DFT results

Calculations on the BaSc2As2(100) surface in I4/mmm, No. 139 (6.6 Å slab) with r²SCAN yield a work function of 3.36 eV.
With r²SCAN, we obtain for TaRuCu2 in I4/mmm a lattice parameter a of 3.639 Å and a c of 8.170 Å.